Calculated properties

Calculations on Ti (space group P6_3/mmc, #194) (pure shear stress on the (0001) plane in the [2-1-10] direction) with RPBE (remark: in r2SCAN the structure is unstable, or nearly so, even before it's strained; sensitive to the electronic smearing) yield a true shear stress at a shear strain of 19.2% of 5.37 GPa and a true shear stress at a shear strain of 21% of 5.14 GPa.
Calculations on an adlayer of PhEt on Ru(0001) (1.02 nm² cell, PhEt: ethylbenzene) with rev-vdW-DF2 (remark: not checked against measurements; a forced packing, past saturation) yield an average E_ads at 3.9 adsorbates/nm², negative for exothermic adsorption of -0.61 eV.
With r2SCAN+rVV10 on rescaled r2SCAN geometries, we obtain for O trapped at a vacancy of Ir in IrSi (space group Pnma, #62) (O neighbouring 2 Si and 1 Ir, vacancy creation included, O from H2O precursor giving off H2, Ir removed to its elemental phase) (remark: not checked against measurements) a dissolution energy neglecting zero-point vibrations of 2.04 eV and a ZPE-corrected solution energy (ZPE from r2SCAN) of 1.83 eV.
Calculations on the loss of one Cl atom from adsorbed Ti(NH2)Cl3 to the N/Ti-terminated TiN(100) surface, leaving Ti(NH2)Cl2* and Cl* with rev-vdW-DF2 (remark: this method missed its lab check) yield a transition-state energy relative to the adsorbed reactant of 1.16 eV.
With optB88-vdW//rev-vdW-DF2, we obtain for the reaction SiCl3F* → SiCl3* + F* on Si-terminated hexagonal MoSi2(10-11) (remark: the same calculation in rev-vdW-DF2 missed its lab check) a transition-state energy relative to the adsorbed reactant of 1.07 eV and a transition-state level on the energy profile, with the gas-phase reactant as zero of 0.55 eV.
With ωB97X-D3(BJ), we obtain for an intermediate on the gas-phase potential energy surface for SiH3N(CH3)2 + SiHCl3 → SiH3SiCl3 + HN(CH3)2 (singlet state, with the old Si-N and the new H-N as its only reacting bonds) an interatomic distance R(Si-N) for the bond cleaved during the reaction of 1.85 angstrom, a Mayer bond order of the Si–N bond broken in the reaction of 0.81, an interatomic distance R(H-Si) for the bond cleaved during the reaction of 2.77 angstrom, a Mayer bond order of the H–Si bond broken in the reaction of 0.00, a Si–Si distance (bond formed in the reaction) of 4.47 angstrom and a bond order (Mayer) of the Si-Si bond created by the reaction of 0.00.
Calculations on the reaction AlH(Cp)* → AlH* + (Cp)* on Al/Co-terminated CoAl(110) with rev-vdW-DF2 (remark: this method missed its lab check) yield a transition-state energy relative to the adsorbed reactant of 0.72 eV.
With B2GP-PLYP-D3(BJ)//ωB97X-D3(BJ), we obtain for the gas-phase ion-pair formation e⁻ + GeMe2(CF3) → GeMe2⁺ + CF3⁻ + e⁻ (remark: not checked against measurements) a thermodynamic threshold (T = 0 K) of 8.26 eV.
With transition-state theory on HSE06-D3(BJ)//r2SCAN+rVV10, we obtain for Mo(CO)6 adsorbed on a full inhibitor layer of butyl(dimethylamino)dimethylsilane (bound by SiMe2(nBu)(NMe2) + H* → SiC6H15* + C2H7N; 2.7 per nm²) on amorphous Al2O3 with 7.2 OH per nm² (1.11 nm² cell) (remark: not checked against measurements; one patch of a glass that a learned potential made; the slab has a lower form; with estimated vibrations) an Arrhenius activation energy of molecular desorption at 250 °C of 0.39 eV, a lg(k_des/s⁻¹), molecular desorption, T = 150 °C of 11.8 and a lg(k_des/s⁻¹), molecular desorption, T = 250 °C of 12.7.
With HSE06 on r2SCAN geometries, we obtain for an O atom (bonded to 2 In and 1 Ga; 3.60 Å from the defect) at interstitial H (charge +1; as a hydroxyl; nearest metals Zn at 2.4 Å, In at 2.6 Å, Ga at 2.6 Å, In at 2.7 Å and In at 2.8 Å) in a-InGaZnO (In:Ga:Zn = 10:1:1) (remark: such values missed their lab check; a learned potential made the glass) a ¹⁷O quadrupole coupling constant (C_Q) of 2.70 MHz.
Calculations on B on Ga's site next to F on N's site in wurtzite GaN (space group P63mc) (charge +2, Cs symmetry, local vibrational mode: the 5th highest of 9, mostly of atoms other than the defect's B and F, in a phonon gap) with r2SCAN (remark: its lab check passed, but had no case like this) yield a ν_harm of 490 cm⁻¹ and a harmonic wavenumber after ¹⁴N → ¹⁵N isotope substitution at an N site 1.53 Å from the defect B atom of 482 cm⁻¹.
Calculations on the gas-phase dissociation SiCl(OMe)2⁺ → Si(OMe)2 + Cl⁺ with ωB97M-V//ωB97X-D3(BJ) (remark: not checked against measurements) yield a dissociation energy (T = 0 K) of 9.03 eV.
Calculations on the reaction H* + H* → H2(g) (recombinative desorption) at neighbouring atoms of two dimers in one row (Si-H and Si-H) on H-covered Si(001)-2×1, with one As atom in the nearest like top site that isn't bonded to the site (no H on As, 2.36 nm² cell) with r2SCAN+rVV10 (remark: not checked against measurements) yield a net reaction energy to the desorbed, separated products of 2.31 eV, a reaction energy to the adsorbed products, before desorption of 2.26 eV and an energy cost of desorbing the gaseous product from the surface of 0.04 eV.
With TASK, we obtain for interstitial O near the interface of amorphous Al2O3 on amorphous InGa3Zn2O8 (2.9 Å into the amorphous Al2O3 from interface 2, bonded to 2 O at charge +2, bonded to 3 Al at charge -2) (remark: one site in one model; the same calculation in HSE06 missed its lab check) an effective U for charge state +1 of 1.32 eV, an effective U for charge state 0 of 0.76 eV and an effective U for charge state -1 of 0.21 eV.
With HSE06, we obtain for interstitial F in zinc-blende InAs (space group F-43m) (charge -1) a separation between the fluorine atom and each of its 4 nearest indium atoms of 2.46 angstrom, a F–In stretching force constant for the 4 nearest In neighbors of -0.2 eV/Å², a separation between the fluorine atom and each of its 6 nearest arsenic atoms of 3.13 angstrom and a F–As stretching force constant for the 6 nearest As neighbors of 1.2 eV/Å².
With r2SCAN, we obtain for a Zn atom (neighbours O at 1.92, 1.95, 2.01 and 2.07 Å; nearest metal Zn at 2.73 Å; 4.29 Å from the defect) at interstitial H (charge 0; as H on metal; nearest metals Zn at 1.7 Å, Zn at 1.8 Å, Ga at 3.2 Å, Ga at 3.3 Å and Ga at 3.3 Å) in a-GaZnO (Ga:Zn = 1:1) (remark: a learned potential made the glass; the structure isn't a minimum in HSE06; the isotropic part lacks core polarization; this form is never the stable one in HSE06) a zinc-67 isotropic hyperfine constant of -7.3 MHz, a smallest-magnitude principal value of the ⁶⁷Zn hyperfine tensor of -6.4 MHz, a ⁶⁷Zn hyperfine tensor eigenvalue of second-largest magnitude of -7.0 MHz and a ⁶⁷Zn hyperfine tensor eigenvalue of greatest magnitude of -8.5 MHz.
Calculations on cubic perovskite AuCsCl3 (r2SCAN-relaxed structure) with r2SCAN + Boltzmann transport with a constant mean free path (remark: this method missed its lab check; without dispersion, so weakly bound layers or chains may lie too far apart) yield a Hall carrier density at 295 K from the absolute value of the average Hall coefficient of 1.26 ×10²² cm⁻³ and a Hall-effect mobility at 295 K per nm of carrier mean free path of 1.63 cm²/Vs.
With r2SCAN, we obtain for BaCu2P4 (space group Fddd) (r2SCAN structure, axes a < b < c) a G/A (ballistic) across (111) of 0.0759 ×10¹⁵ S/m².
Calculations on gaseous ZnEt(nBu) (name: butyl(ethyl)zinc) with r2SCAN-D4//ωB97X-D3(BJ) (remark: this method's mean absolute error is over its lab check's limit) yield an IE_v of 8.18 eV.
With PBE0-D3(BJ) on r2SCAN+rVV10 geometries, we obtain for the reaction Ta-O + H2O → Ta-OH + H-O of one molecule with one Ta-O bond in non-crystalline Ta2O5 (attack on the Ta of an TaO5 unit at one 2.06 Å bond chosen for a low saddle point, leaving O shared by 2 Ta with a bridging angle of 139°) (remark: a learned potential made the glass; the attacked bond doesn't fully break) a calculated Γ-point band gap of the cell at the transition state of 5.52 eV and a calculated Γ-point electronic gap of the cell in the reaction's final state of 5.47 eV.
Calculations on the reaction SiH4(g) + Cl* → H* + SiH3Cl(g) (exchange with a surface group; the two bonds swap partners) at a surface Si atom on Cl-covered Si(001)-2×1, with one Ge atom just under the site (2.36 nm² cell) with ωB97M-V//r2SCAN+rVV10 (remark: not checked against measurements; includes a rearrangement after desorption) yield an energy cost of desorbing the gaseous product from the surface of 0.07 eV.
With r2SCAN ΔSCF on HSE06 geometries, we obtain for an O atom (bonded to 2 Al at 1.74 to 1.77 Å with an angle of 112°; 4.7 Å into the amorphous Al2O3 from the interface) in a stack of amorphous ZrO2 on amorphous Al2O3 (remark: atoms' shifts narrowly missed their lab check; one small model of the interface; includes this model's interface dipole) a ΔBE(O 1s) vs. the amorphous ZrO2 interior mean of 0.38 eV.
With B2GP-PLYP-D3(BJ)//ωB97X-D3(BJ), we obtain for the production of SH⁻ plus Sn(SH)2 by dissociative attachment of a free electron to vapor-phase Sn(SH)3 (remark: not checked against measurements) a thermodynamic threshold (T = 0 K) of -0.99 eV.
With RPBE//r2SCAN+rVV10, we obtain for the reaction O-In(NMe2)2* + H2O → O-In(NMe2)(OH)* + HNMe2 (co-reactant's ligand exchange; following O-H* + In(NMe2)3 → O-In(NMe2)2* + HNMe2; the grafted In is bonded to one O and one OH of the surface) on amorphous InGaZnO4 with 6.9 OH per nm² (1.16 nm² cell) (remark: not checked against measurements; one patch of a glass that a learned potential made) a binding energy before reaction (negative if bound) of -0.28 eV, a reaction energy after desorption of the gaseous product, relative to the separated reactants of -0.34 eV, a best-site reaction energy including product desorption, from separated reactants to separated products (best of the sites found) of -0.63 eV, a reaction energy ΔE, separated reactants → adsorbed products (before desorption) of -1.01 eV and an energy cost of desorbing the gaseous product from the surface of 0.67 eV.